Crystal; Space group; System; Method; Remark; Result
alpha-quartz GeO2; P3121; F on O's site next to Y on Ge's site, in its lowest form at each charge; DD-r2SCAN; "the supercell may bias an open shell's anisotropy; not checked against measurements"; "sensitivity of the defect formation energy to biaxial tensile strain in the (001) plane, charge state +1, electron chemical potential at the VBM -68 meV/%; dE_f/dε for uniaxial stress ∥ [100] (ε > 0 in tension, q = +1, E_F = E_VBM, min. over orientations) -56 meV/%; upper limit over orientations of the formation energy vs. tensile strain slope, uniaxial stress along [100], charge +1, Fermi energy at the valence band edge 22 meV/%"
alpha-quartz SiO2; P3221; Mg on Si's site next to Mg on Si's site, in its lowest form at each charge; HSE06; "the supercell may bias an open shell's anisotropy; depends on the cell's size; not checked against measurements"; "sensitivity of the defect formation energy to biaxial tensile strain in the (001) plane, charge state -1, electron chemical potential at the VBM -167 meV/%; dE_f/dε for uniaxial stress ∥ [100] (ε > 0 in tension, q = -1, E_F = E_VBM, min. over orientations) -92 meV/%; upper limit over orientations of the formation energy vs. tensile strain slope, uniaxial stress along [100], charge -1, Fermi energy at the valence band edge -67 meV/%"
monoclinic ZrO2; -; Ti-F pair (Ti_Zr–F_O), energetically preferred configuration in each charge state; DD-r2SCAN; "the supercell may bias an open shell's anisotropy; not checked against measurements"; "strain derivative of the formation energy in charge state 0 under tensile biaxial strain in the (001) plane 42 meV/%; strain derivative of the defect formation energy under uniaxial tension along [100], charge state 0 9 meV/%"
HfO2; Pca21; Sc-C pair (Sc_Hf–C_O), energetically preferred configuration in each charge state; r2SCAN; "the supercell may bias an open shell's anisotropy; not checked against measurements"; "sensitivity of the defect formation energy to biaxial tensile strain in the (001) plane, charge state +2, electron chemical potential at the VBM -104 meV/%; dE^f/dε under [100] uniaxial tension, charge state +2, E_F = E_V -17 meV/%"
rhombohedral perovskite LaAlO3; -; Sr-Hf pair (Sr_La–Hf_Al), energetically preferred configuration in each charge state; DD-r2SCAN; "rough, as the host's stress is far from linear; the supercell may bias an open shell's anisotropy; not checked against measurements"; "sensitivity of the defect formation energy to biaxial tensile strain in the (001) plane, charge state +1, electron chemical potential at the VBM -341 meV/%; dE_f/dε for uniaxial stress ∥ [100] (ε > 0 in tension, q = +1, E_F = E_VBM, min. over orientations) -140 meV/%; upper limit over orientations of the formation energy vs. tensile strain slope, uniaxial stress along [100], charge +1, Fermi energy at the valence band edge -48 meV/%"
cubic Y2O3; -; N-Hf pair (N_O–Hf_Y), energetically preferred configuration in each charge state; HSE06; "the supercell may bias an open shell's anisotropy; unreliable, as a carrier is only weakly bound; not checked against measurements"; "min. slope of formation energy vs. (001) biaxial tensile strain across orientational variants of the defect, q = -1, E_F = VBM 14 meV/%; max. slope of formation energy vs. (001) biaxial tensile strain across orientational variants of the defect, q = -1, E_F = VBM 27 meV/%; dE_f/dε for uniaxial stress ∥ [110] (ε > 0 in tension, q = -1, E_F = E_VBM, min. over orientations) -7 meV/%; upper limit over orientations of the formation energy vs. tensile strain slope, uniaxial stress along [110], charge -1, Fermi energy at the valence band edge 29 meV/%"
A-type La2O3; -; O-Hf pair (O_i–Hf_La), energetically preferred configuration in each charge state; HSEsol; "the supercell may bias an open shell's anisotropy; not checked against measurements"; "sensitivity of the defect formation energy to biaxial tensile strain in the (001) plane, charge state +2, electron chemical potential at the VBM 16 meV/%; dE_f/dε for uniaxial stress ∥ [100] (ε > 0 in tension, q = +2, E_F = E_VBM, min. over orientations) -23 meV/%; upper limit over orientations of the formation energy vs. tensile strain slope, uniaxial stress along [100], charge +2, Fermi energy at the valence band edge 55 meV/%"
bixbyite In2O3; Ia-3; Zn-N pair (Zn_In–N_O), energetically preferred configuration in each charge state; r2SCAN; "the supercell may bias an open shell's anisotropy; not checked against measurements"; "min. slope of formation energy vs. (001) biaxial tensile strain across orientational variants of the defect, q = +3, E_F = VBM -158 meV/%; max. slope of formation energy vs. (001) biaxial tensile strain across orientational variants of the defect, q = +3, E_F = VBM -37 meV/%; dE_f/dε for uniaxial stress ∥ [110] (ε > 0 in tension, q = +3, E_F = E_VBM, min. over orientations) -72 meV/%; upper limit over orientations of the formation energy vs. tensile strain slope, uniaxial stress along [110], charge +3, Fermi energy at the valence band edge 12 meV/%"
Si2N2O; Cmc21; C on N's site next to P on Si's site, in its lowest form at each charge; HSE06; "the supercell may bias an open shell's anisotropy; not checked against measurements"; "sensitivity of the defect formation energy to biaxial tensile strain in the (001) plane, charge state +1, electron chemical potential at the VBM 58 meV/%; dE^f/dε under [100] uniaxial tension, charge state +1, E_F = E_V 52 meV/%"
β-Ga2O3; C2/m; Fe-C pair (Fe_Ga–C_O), energetically preferred configuration in each charge state; HSE06; "the supercell may bias an open shell's anisotropy; not checked against measurements"; "sensitivity of the defect formation energy to biaxial tensile strain in the (001) plane, charge state +1, electron chemical potential at the VBM -248 meV/%; dE^f/dε under [100] uniaxial tension, charge state +1, E_F = E_V -103 meV/%"